Calculated properties

Calculations on Al₃PtCa(1 1 2) surface (No. 107) with DFT (r2SCAN) yield a surface formation energy of 1.13 J m-2.

With HSE06+D3, we obtain for ThTe2Br2 (C2/m) a net spin moment of 0.00 Bohr magnetons per atom.

Calculations on Ag2AlBS4 (I-4) with DFT (r2SCAN) yield an average volume per atom of 18.6 A^3/atom.

Calculations on the (20-1) surface of Cd2Sn2SbAs3 (C2) with r2SCAN+rVV10 yield a surface formation energy of 0.70 J m-2.

Calculations on the point defect Naᵢ in ZrCa₂O₄ (No. 55) with r2SCAN, against HSE06's band edges yield a donor ionization energy ΔE_D from the conduction band edge of 0.67 eV and an energy separation between the deepest defect level and the nearest band edge of 0.67 eV.

With DFT (r2SCAN), we obtain for Ti₃Cd₂O₈ (No. 12) a bulk modulus B_0 of 156 GPa.

Calculations on CdBeGe₂P₄ (No. 82) with DFT (r2SCAN) yield a bulk modulus B_0 of 82 GPa.

Calculations on Ru2Ir3 (C2/c) with DFT (r2SCAN) yield an average volume per atom of 13.9 A^3/atom.

Calculations on BaGe (No. 62) with r2SCAN+rVV10 yield a shear modulus G of 25 GPa and a Young modulus of 61 GPa.

With hybrid DFT (HSE06), we obtain for olivine-type SnMg₂Se₄ a calculated smallest direct band-gap energy E_g,dir of 2.37 eV.

Calculations on Al₅Fe₉La₆(0 0 1) surface (No. 140) with RPBE yield a non-dissociative N₂ adsorption energy with the RPBE functional of -2.72 eV.

With RPBE, we obtain for the (111) surface of Cu6InO8 (Fm-3m) a RPBE ΔE_ads(*O) of 2.98 eV, a RPBE ΔE_ads(*Cl) of -0.06 eV and a RPBE adsorption energy difference E_ads(O) − E_ads(Cl) of 3.04 eV.

Calculations on Zr₅N₂(0 0 1) surface (No. 15) with DFT (r2SCAN) yield a WF of 2.83 eV.

With r2SCAN+U, we obtain for V₃SrO₇ (No. 59) a theoretical density of 3.92 g/cm3 and a formation energy ΔE_cp relative to the most competing phases of 10 meV atom⁻¹.

With r2SCAN+rVV10, we obtain for LiTeBr₄ (No. 2) a theoretical density of 4.18 g/cm3, a formation energy ΔE_cp relative to the most competing phases of 81 meV atom⁻¹ and a cohesion energy of 2.43 eV/atom.

With HSE06 with spin-orbit coupling, we obtain for BiSb₂ (No. 164) a SOC-induced band gap narrowing (HSE06) of 0.00 eV.